Relaxed structures from a DFT study of these cases:
- the reaction La(dmae)* + Cl* + Hdmae(g) → La(dmae)2* + HCl(g) (dmae = 2-dimethylaminoethoxide) at a top La atom (originally bonded to 8 Cl) on LaCl3(10-10)
- the reaction La(dmae)2* + Cl* → La vacancy + LaCl(dmae)2(g) (dmae = 2-dimethylaminoethoxide) at a top La atom (originally bonded to 8 Cl) on LaCl3(10-10)
- the reaction La* + 3 Cl* → La vacancy + LaCl3(g) at a top La atom (originally bonded to 8 Cl) on LaCl3(10-10)
- the reaction La* + 3 Cl* + 2 Hdmae(g) → La vacancy + LaCl(dmae)2(g) + 2 HCl(g) (dmae = 2-dimethylaminoethoxide) at a top La atom (originally bonded to 8 Cl) on LaCl3(10-10)
- the etch reaction LaCl3(s) + 2 Hdmae(g) → LaCl(dmae)2(g) + 2 HCl(g) (dmae = 2-dimethylaminoethoxide) of bulk LaCl3 (P63/m)
- a top La atom (originally bonded to 8 Cl) carrying 1 dmae (the surface has 1 Cl fewer; dmae = 2-dimethylaminoethoxide) on LaCl3(10-10)
- a top La atom (originally bonded to 8 Cl) carrying 2 dmae (the surface has 2 Cl fewer; dmae = 2-dimethylaminoethoxide) on LaCl3(10-10)

They can include metastable forms and reference structures, such as a clean host or a free molecule. Learned potentials proposed many of the starting structures, and made any amorphous part.

A slab (C8Cl70H20La24N2O2), relaxed in r2SCAN+rVV10 with the first 24 atoms held:
126
Lattice="14.9225 0 0 7.4612 13.1115 0 0 0 32.5" pbc="T T F"
Cl 4.605 1.092 6.001
Cl 12.065 1.092 6
Cl 4.604 5.463 6
Cl 12.065 5.463 6
Cl 12.065 9.834 6
Cl 19.526 9.833 6.001
Cl 1.692 1.092 7.381
Cl 9.152 1.092 7.381
Cl 9.153 5.463 7.381
Cl 16.614 5.463 7.381
Cl 9.153 9.833 7.381
Cl 16.614 9.833 7.381
La 3.735 3.277 7.649
La 11.196 3.277 7.649
La 11.196 7.648 7.649
La 18.657 7.647 7.649
La 11.196 12.018 7.649
La 18.657 12.018 7.649
Cl 6.613 3.278 7.957
Cl 14.074 3.277 7.956
Cl 6.613 7.648 7.957
Cl 14.074 7.648 7.956
Cl 14.074 12.018 7.957
Cl 21.535 12.018 7.956
Cl 4.497 1.092 9.49
Cl 11.958 1.092 9.49
Cl 4.499 5.465 9.487
Cl 11.959 5.466 9.481
Cl 11.96 9.831 9.487
Cl 19.421 9.83 9.481
La 7.426 1.092 9.77
La 14.887 1.092 9.752
La 7.427 5.468 9.78
La 14.892 5.476 9.768
La 7.431 9.82 9.769
La 14.888 9.828 9.779
Cl 1.935 3.286 9.963
Cl 9.394 3.28 9.975
Cl 9.4 7.642 9.969
Cl 16.862 7.654 9.969
Cl 9.396 12.01 9.963
Cl 16.855 12.016 9.975
Cl 6.289 3.284 11.392
Cl 13.75 3.301 11.362
Cl 13.756 7.639 11.406
Cl 6.295 7.658 11.407
Cl 13.75 12.013 11.392
Cl 21.212 11.993 11.363
Cl 1.214 1.091 12.414
Cl 8.633 1.093 12.474
Cl 8.627 5.482 12.486
Cl 16.111 5.489 12.471
Cl 8.649 9.807 12.474
Cl 16.087 9.814 12.484
Cl 13.01 1.091 13.771
Cl 5.548 1.092 13.88
Cl 5.554 5.485 13.903
Cl 13.014 9.812 13.903
La 14.984 3.273 14.015
Cl 13.009 5.463 13.969
Cl 20.471 9.832 13.973
La 7.52 12.023 14.02
La 7.515 3.287 14.086
La 14.973 7.646 14.142
La 7.514 7.65 14.144
La 14.977 12.009 14.085
Cl 2.995 3.288 14.335
Cl 10.433 3.298 14.284
Cl 10.454 12.008 14.337
Cl 17.894 11.996 14.281
Cl 10.418 7.607 14.42
Cl 17.88 7.689 14.418
Cl 0.912 1.092 15.827
Cl 8.287 1.092 15.936
Cl 15.762 5.419 15.903
Cl 8.3 9.877 15.907
Cl 8.337 5.393 15.973
Cl 15.796 9.901 15.97
La 11.154 1.091 16.071
La 3.742 1.093 16.167
La 3.712 5.484 16.161
La 11.173 9.812 16.163
Cl 13.335 3.134 16.389
La 11.232 5.292 16.369
La 18.69 10.003 16.371
Cl 20.792 12.164 16.397
Cl 5.762 3.277 16.481
Cl 13.224 12.019 16.482
Cl 5.765 7.624 16.565
Cl 13.228 7.669 16.56
O 10.553 3.145 17.294
O 18.005 12.144 17.29
Cl 17.643 7.572 17.804
Cl 10.191 7.724 17.809
Cl 2.848 3.268 17.852
Cl 10.309 12.027 17.853
H 14.104 4.463 18.507
H 6.622 10.87 18.529
C 10.434 3.117 18.698
C 17.853 12.143 18.691
H 12.54 2.861 18.963
H 9.622 3.784 19.024
N 12.106 4.907 19.045
H 13.809 6.143 18.978
H 6.354 9.18 18.981
H 17.054 11.446 18.987
H 19.948 12.439 18.992
H 10.063 0.018 19.055
H 10.145 2.114 19.052
N 19.551 10.385 19.053
C 13.561 5.105 19.196
C 6.087 10.211 19.209
C 11.749 3.504 19.354
C 19.164 11.779 19.367
H 11.694 6.82 19.819
H 19.171 8.46 19.815
H 10.352 5.691 19.945
H 17.81 9.566 19.947
C 11.434 5.785 20.02
C 18.894 9.49 20.022
H 13.874 4.874 20.223
H 6.391 10.436 20.24
H 11.703 3.358 20.444
H 19.1 11.916 20.457
H 11.748 5.519 21.038
H 19.204 9.755 21.042

A slab (C8Cl70H20La24N2O2), relaxed in r2SCAN+rVV10 with the first 24 atoms held:
126
Lattice="14.9225 0 0 7.4612 13.1115 0 0 0 32.5" pbc="T T F"
Cl 4.605 1.092 6.001
Cl 12.065 1.092 6
Cl 4.604 5.463 6
Cl 12.065 5.463 6
Cl 12.065 9.834 6
Cl 19.526 9.833 6.001
Cl 1.692 1.092 7.381
Cl 9.152 1.092 7.381
Cl 9.153 5.463 7.381
Cl 16.614 5.463 7.381
Cl 9.153 9.833 7.381
Cl 16.614 9.833 7.381
La 3.735 3.277 7.649
La 11.196 3.277 7.649
La 11.196 7.648 7.649
La 18.657 7.647 7.649
La 11.196 12.018 7.649
La 18.657 12.018 7.649
Cl 6.613 3.278 7.957
Cl 14.074 3.277 7.956
Cl 6.613 7.648 7.957
Cl 14.074 7.648 7.956
Cl 14.074 12.018 7.957
Cl 21.535 12.018 7.956
Cl 4.495 1.095 9.487
Cl 11.961 1.088 9.488
Cl 4.497 5.466 9.487
Cl 11.96 5.465 9.481
Cl 11.96 9.832 9.487
Cl 19.421 9.83 9.484
La 7.428 1.1 9.769
La 14.887 1.087 9.757
La 7.428 5.469 9.785
La 14.89 5.466 9.761
La 7.431 9.819 9.777
La 14.887 9.834 9.767
Cl 1.931 3.278 9.964
Cl 9.4 3.284 9.968
Cl 9.402 7.648 9.97
Cl 16.854 7.647 9.97
Cl 9.394 12.013 9.972
Cl 16.857 12.018 9.967
Cl 6.294 3.289 11.394
Cl 13.736 3.285 11.364
Cl 13.742 7.633 11.397
Cl 6.302 7.659 11.411
Cl 13.75 12.025 11.373
Cl 21.21 11.997 11.387
Cl 1.183 1.102 12.447
Cl 8.636 1.107 12.458
Cl 8.643 5.476 12.478
Cl 16.085 5.451 12.468
Cl 8.656 9.81 12.494
Cl 16.103 9.829 12.456
Cl 13.013 1.109 13.824
Cl 5.526 1.103 13.876
Cl 5.548 5.477 13.895
Cl 12.997 9.856 13.862
La 14.917 3.267 14.043
Cl 12.993 5.404 13.959
Cl 20.483 9.824 13.998
La 7.515 12.003 14.047
La 7.52 3.296 14.107
La 14.978 7.668 14.069
La 14.976 12.022 14.061
La 7.534 7.629 14.157
Cl 2.96 3.287 14.345
Cl 10.423 3.289 14.344
Cl 17.924 12.004 14.287
Cl 17.862 7.669 14.403
Cl 10.415 12.028 14.373
Cl 10.444 7.609 14.464
Cl 8.277 1.036 15.866
Cl 0.848 1.17 15.866
Cl 15.714 5.39 15.876
Cl 8.366 5.455 15.93
Cl 15.797 9.911 15.931
Cl 8.325 9.824 15.96
La 11.179 1.094 16.1
La 3.74 1.103 16.174
La 3.712 5.48 16.151
La 11.191 9.793 16.185
O 12.757 3.127 16.427
La 11.386 5.232 16.419
Cl 13.279 7.716 16.393
La 18.667 10.017 16.391
Cl 20.824 12.134 16.43
Cl 5.758 3.279 16.489
Cl 13.205 12.014 16.471
Cl 5.731 7.616 16.561
O 18.01 12.155 17.292
H 14.01 1.915 17.563
C 13.247 2.694 17.687
Cl 9.981 3.114 17.805
Cl 17.602 7.544 17.792
Cl 2.829 3.284 17.86
H 14.736 4.185 17.926
Cl 10.293 12.054 17.85
Cl 10.476 7.629 17.969
H 12.422 2.257 18.29
H 14.516 6.35 18.348
C 13.878 3.814 18.486
H 6.544 10.646 18.596
N 12.969 4.955 18.73
C 17.924 12.329 18.691
H 10.314 0.281 18.949
H 20.045 12.394 18.957
C 13.793 6.115 19.124
H 6.082 9.011 19.095
N 19.423 10.401 19.08
H 17.041 11.807 19.083
H 13.149 6.978 19.287
C 5.925 10.072 19.283
H 14.259 3.421 19.441
C 19.196 11.837 19.357
H 11.519 3.746 19.694
C 12.072 4.664 19.864
H 18.825 8.551 19.884
H 17.564 9.778 19.889
H 11.36 5.482 19.98
C 18.631 9.609 20.036
H 14.333 5.887 20.054
H 6.23 10.3 20.313
H 19.162 12.011 20.443
H 12.658 4.572 20.789
H 18.898 9.886 21.064

A slab (C8Cl70H20La24N2O2), relaxed in r2SCAN+rVV10 with the first 24 atoms held:
126
Lattice="14.9225 0 0 7.4612 13.1115 0 0 0 32.5" pbc="T T F"
Cl 4.605 1.092 6.001
Cl 12.065 1.092 6
Cl 4.604 5.463 6
Cl 12.065 5.463 6
Cl 12.065 9.834 6
Cl 19.526 9.833 6.001
Cl 1.692 1.092 7.381
Cl 9.152 1.092 7.381
Cl 9.153 5.463 7.381
Cl 16.614 5.463 7.381
Cl 9.153 9.833 7.381
Cl 16.614 9.833 7.381
La 3.735 3.277 7.649
La 11.196 3.277 7.649
La 11.196 7.648 7.649
La 18.657 7.647 7.649
La 11.196 12.018 7.649
La 18.657 12.018 7.649
Cl 6.613 3.278 7.957
Cl 14.074 3.277 7.956
Cl 6.613 7.648 7.957
Cl 14.074 7.648 7.956
Cl 14.074 12.018 7.957
Cl 21.535 12.018 7.956
Cl 4.496 1.092 9.489
Cl 11.959 1.092 9.489
Cl 4.499 5.466 9.486
Cl 11.959 5.465 9.48
Cl 11.96 9.83 9.486
Cl 19.421 9.831 9.481
La 7.424 1.092 9.765
La 14.889 1.093 9.754
La 7.426 5.471 9.778
La 14.892 5.476 9.77
La 7.431 9.821 9.769
La 14.886 9.825 9.779
Cl 1.935 3.286 9.964
Cl 9.391 3.281 9.974
Cl 9.4 7.643 9.968
Cl 16.861 7.653 9.969
Cl 9.397 12.01 9.963
Cl 16.853 12.015 9.974
Cl 6.282 3.286 11.389
Cl 13.755 3.303 11.364
Cl 13.755 7.635 11.407
Cl 6.293 7.66 11.406
Cl 13.743 12.009 11.391
Cl 21.211 11.997 11.365
Cl 1.215 1.093 12.42
Cl 8.624 1.09 12.466
Cl 8.619 5.489 12.485
Cl 16.111 5.489 12.478
Cl 8.651 9.804 12.475
Cl 16.079 9.806 12.486
Cl 13.018 1.096 13.77
Cl 5.541 1.092 13.874
Cl 5.548 5.489 13.907
Cl 13.01 9.805 13.908
La 14.982 3.275 14.025
Cl 13.01 5.462 13.963
Cl 20.47 9.828 13.963
La 7.523 12.02 14.02
La 7.511 3.286 14.072
La 7.507 7.654 14.15
La 14.972 12.007 14.075
Cl 10.434 3.299 14.237
La 14.97 7.64 14.153
Cl 17.895 11.996 14.244
Cl 2.994 3.291 14.342
Cl 10.456 12.006 14.341
Cl 10.413 7.599 14.424
Cl 17.875 7.695 14.428
Cl 0.898 1.093 15.84
Cl 8.283 1.091 15.922
Cl 15.765 5.414 15.906
Cl 8.302 9.88 15.902
La 11.147 1.092 16.044
Cl 8.333 5.379 15.972
Cl 15.796 9.915 15.974
La 3.737 1.093 16.166
La 3.713 5.489 16.169
La 11.173 9.807 16.168
Cl 13.312 3.161 16.4
La 11.226 5.263 16.363
La 18.692 10.032 16.364
Cl 20.779 12.139 16.385
Cl 5.769 3.272 16.481
Cl 13.227 12.022 16.481
Cl 5.76 7.644 16.579
Cl 13.22 7.654 16.579
O 10.479 3.118 17.246
O 17.953 12.179 17.26
Cl 17.615 7.574 17.804
Cl 10.16 7.724 17.802
Cl 2.867 3.27 17.86
Cl 10.323 12.027 17.857
H 8.797 3.089 18.455
C 9.893 3.133 18.528
H 16.326 12.254 18.541
C 17.422 12.178 18.565
H 12.395 2.776 18.888
H 19.933 12.485 18.89
H 9.667 5.249 18.955
H 17.163 10.066 18.986
H 10.207 2.251 19.108
N 11.693 4.765 19.08
N 19.201 10.508 19.074
H 17.787 13.05 19.132
H 13.615 3.96 19.33
C 10.277 4.401 19.292
C 17.797 10.899 19.314
H 21.142 11.276 19.293
C 12.579 3.664 19.484
C 20.114 11.588 19.472
H 5.617 8.982 19.608
H 13.052 6.258 19.664
H 11.352 6.745 19.727
H 18.83 8.532 19.722
C 12.043 5.928 19.913
C 19.545 9.331 19.89
H 10.061 4.264 20.363
H 17.607 11.036 20.39
H 12.428 3.429 20.548
H 19.988 11.813 20.541
H 12.009 5.657 20.977
H 19.553 9.596 20.956

A slab (C8Cl70H20La24N2O2), relaxed in r2SCAN+rVV10 with the first 24 atoms held:
126
Lattice="14.9225 0 0 7.4612 13.1115 0 0 0 32.5" pbc="T T F"
Cl 4.605 1.092 6.001
Cl 12.065 1.092 6
Cl 4.604 5.463 6
Cl 12.065 5.463 6
Cl 12.065 9.834 6
Cl 19.526 9.833 6.001
Cl 1.692 1.092 7.381
Cl 9.152 1.092 7.381
Cl 9.153 5.463 7.381
Cl 16.614 5.463 7.381
Cl 9.153 9.833 7.381
Cl 16.614 9.833 7.381
La 3.735 3.277 7.649
La 11.196 3.277 7.649
La 11.196 7.648 7.649
La 18.657 7.647 7.649
La 11.196 12.018 7.649
La 18.657 12.018 7.649
Cl 6.613 3.278 7.957
Cl 14.074 3.277 7.956
Cl 6.613 7.648 7.957
Cl 14.074 7.648 7.956
Cl 14.074 12.018 7.957
Cl 21.535 12.018 7.956
Cl 4.502 1.09 9.488
Cl 11.956 1.093 9.485
Cl 4.496 5.458 9.488
Cl 11.958 5.47 9.484
Cl 11.964 9.834 9.487
Cl 19.417 9.83 9.476
La 7.435 1.084 9.775
La 14.883 1.09 9.762
La 7.424 5.465 9.764
La 14.89 5.474 9.77
La 7.426 9.829 9.762
La 14.894 9.832 9.785
Cl 1.93 3.28 9.971
Cl 9.397 3.274 9.975
Cl 9.395 7.652 9.963
Cl 16.862 7.656 9.976
Cl 9.392 12.015 9.965
Cl 16.862 12.01 9.976
Cl 6.304 3.259 11.385
Cl 13.73 3.299 11.363
Cl 6.275 7.657 11.376
Cl 13.765 7.66 11.406
Cl 13.764 12.011 11.402
Cl 21.184 11.998 11.365
Cl 1.159 1.07 12.439
Cl 8.612 5.502 12.442
Cl 8.665 1.056 12.499
Cl 16.098 5.481 12.474
Cl 8.613 9.836 12.465
Cl 16.106 9.838 12.531
Cl 12.984 1.087 13.817
Cl 5.527 5.451 13.845
Cl 5.534 1.079 13.878
Cl 13.006 5.51 13.936
Cl 13.021 9.831 13.912
Cl 20.405 9.791 13.901
La 14.927 3.269 14.027
La 7.529 3.288 14.069
La 7.504 7.646 14.075
La 14.951 7.644 14.146
La 7.426 12.013 14.064
La 14.965 12.021 14.125
Cl 10.419 3.418 14.219
Cl 2.949 3.222 14.307
Cl 10.403 12.01 14.331
Cl 10.408 7.645 14.385
Cl 17.878 7.652 14.41
Cl 17.837 11.972 14.6
Cl 0.82 1.06 15.868
Cl 8.245 1.142 15.929
Cl 15.767 5.418 15.881
Cl 8.278 5.459 15.919
Cl 8.255 9.861 15.874
La 3.713 5.373 16.109
La 11.145 9.836 16.149
Cl 15.819 9.841 16.064
La 3.696 1.058 16.154
La 11.131 1.308 16.172
La 18.716 9.767 16.309
Cl 13.308 3.287 16.425
La 11.195 5.386 16.359
Cl 5.742 3.263 16.466
Cl 5.751 7.584 16.496
Cl 13.21 12.015 16.499
Cl 20.621 11.958 16.461
Cl 13.206 7.696 16.575
O 10.366 3.399 17.259
Cl 2.82 3.216 17.83
Cl 17.7 7.393 17.827
Cl 10.123 7.817 17.804
Cl 10.28 12.021 17.849
O 10.864 0.365 18.066
H 8.697 3.452 18.481
C 9.792 3.418 18.551
H 12.236 2.878 18.926
H 5.94 9.838 18.881
N 18.883 10.549 19.025
H 10.051 2.495 19.08
N 11.694 4.918 19.088
H 9.703 5.531 19.056
H 19.629 8.567 19.096
H 20.308 12.086 19.071
H 13.563 3.979 19.289
C 10.269 4.638 19.342
H 16.806 10.816 19.326
C 19.93 9.573 19.386
C 18.421 13.04 19.379
C 12.514 3.766 19.488
H 17.377 9.156 19.515
C 19.355 11.858 19.548
H 13.171 6.312 19.614
H 11.514 6.934 19.68
C 17.62 10.197 19.702
H 17.425 12.816 19.785
C 12.142 6.071 19.883
H 11.375 0.727 20.017
H 10.087 4.474 20.416
H 20.113 9.58 20.469
H 12.385 3.567 20.562
H 19.538 11.729 20.628
H 17.71 10.351 20.786
H 12.102 5.838 20.957
